With PBEsol, we obtain for ZnGa3Ir4 [#123] an intrinsic resistivity at 300 K of 5 μΩ·cm.
With optB88-vdW, we obtain for stannite SnCdAg2Se4 a lowest optical phonon frequency at Γ (imaginary shown as negative) of 23.24 cm⁻¹.